Calculated properties

1. HfIrCu (Cmcm): HSE06 hybrid DFT elastic-constant Debye temperature T_D 280.8 K
2. tetragonal MgCdSi2As4 (#82): DFT (PBEsol) elastic-constant Debye temperature T_D 302.8 K
3. orthorhombic V5Ga (#65): DFT (PBEsol) elastic-constant Debye temperature T_D 424.9 K
4. tetragonal YCdCu (#107): DFT (PBEsol) elastic-constant Debye temperature T_D 239.8 K
5. monoclinic Sc2TiGeO7 (#8): rigid-ion Morse (force field) elastic-constant Debye temperature T_D 575.6 K
6. tetragonal Cs2SiCl5I (#107): DFT (PBEsol) elastic-constant Debye temperature T_D 138.3 K
7. Nb2Mo3 (C2/m): DFT (PBEsol) elastic-constant Debye temperature T_D 413.6 K [measured: Nb0.4Mo0.6 (alloy, bcc, Im-3m): Debye temperature = 429 K (calorimetric)]
8. Ta5Pt3 (Cmmm): HSE06 hybrid DFT elastic-constant Debye temperature T_D 265.4 K
9. tetragonal NaN3 (#140): optPBE-vdW elastic-constant Debye temperature T_D 409.8 K
10. rhombohedral Rb3YI6 (#148): DFT (PBEsol) elastic-constant Debye temperature T_D 81.84 K
11. Cs2AgI (R3m): DFT (PBEsol) elastic-constant Debye temperature T_D 79.94 K
12. ScTaO4 (I-4m2): DFT-LDA elastic-constant Debye temperature T_D 414.3 K
13. monoclinic MgCdHg2Se4 (#6): DFT (PBEsol) elastic-constant Debye temperature T_D 164.5 K
14. monoclinic Cd2PbHgSTe3 (#6): PET-OMAD-S (machine-learned potential) elastic-constant Debye temperature T_D 105.8 K
15. Sr2BaAl (P4mm): vdW-DF elastic-constant Debye temperature T_D 156.2 K
16. rhombohedral SnSiO3 (#148): DFT (PBEsol) elastic-constant Debye temperature T_D 396.1 K
17. hexagonal Ba2SrCl6 (#189): DFT-LDA elastic-constant Debye temperature T_D 258.5 K
18. rhombohedral Al5P4Sb (#160): DFT (PBEsol) elastic-constant Debye temperature T_D 429.5 K
19. monoclinic ZrS2 (#11): r2SCAN meta-GGA elastic-constant Debye temperature T_D 375.8 K
20. trigonal Be2CdZnTe4 (#156): PBEsol+U elastic-constant Debye temperature T_D 233.8 K
21. orthorhombic In6P5N (#21): PET-MAD-S 1.6 (machine-learned potential) elastic-constant Debye temperature T_D 300.7 K
22. orthorhombic Mg3SSeTe (#44): DFT (PBEsol) elastic-constant Debye temperature T_D 234.0 K
23. trigonal CsGaPH (#156): DFT (PBEsol) elastic-constant Debye temperature T_D 280.5 K
24. monoclinic Cu2HfSe3 (#11): DFT (PBEsol) elastic-constant Debye temperature T_D 222.9 K
25. rhombohedral HgCN2 (#166): DFT-LDA elastic-constant Debye temperature T_D 214.0 K
26. monoclinic Mg2VO3 (#12): DFT (PBEsol) elastic-constant Debye temperature T_D 810.7 K
27. tetragonal VRuNi2 (#123): HISS elastic-constant Debye temperature T_D 525.2 K
28. tetragonal NbTiZnIn (#99): HSE06 hybrid DFT elastic-constant Debye temperature T_D 376.3 K
29. ZnHgIn2F10 (P-1): PET-MAD-S 1.6 (machine-learned potential) elastic-constant Debye temperature T_D 242.6 K
30. orthorhombic ZnHg2Te3 (#24): Stillinger-Weber (force field) elastic-constant Debye temperature T_D 131.4 K
31. BeMg4S5 (I-4m2): DFT (PBEsol) elastic-constant Debye temperature T_D 389.3 K
32. Ba4Au2AsP (P2/m): DFT (PBEsol) elastic-constant Debye temperature T_D 153.9 K